HSE run on C vacancy near the interface of SiO2 on the polar faces of 4H-SiC (model 3), 1.2 Å into the 4H-SiC from interface 1, the Si face, (0001), of 4H-SiC against SiO2, at a site bonded to 4 Si (remark: one site in one model; this method missed its lab check) finished: vertical 0-to--1 level measured from the valence band maximum of 4H-SiC = 3.45 eV, lattice relaxation energy following the vertical 0 → -1 transition = 0.67 eV, vertical -1-to-0 level measured from the valence band maximum of 4H-SiC = 1.85 eV, lattice relaxation energy following the vertical -1 → 0 transition = 0.93 eV, mass-weighted distortion ΔQ (0/-1) = 2.8 amu^½ Å